DFT results

La₃Ag₇Si₄ (C2/m, monoclinic) was studied in r²SCAN, where its unscreened Drude plasma energy equals 2.68 eV, its minimum principal-axis bare plasma energy ħω_p,min equals 2.04 eV, its energy of the lowest plasmon mode equals 12.76 eV, its solar-weighted absorptance of an optically thick sample equals 46 %, its daylight transmission at 10 nm thickness equals 25 % and its spectral width of the indefinite-permittivity range equals 0.00 eV.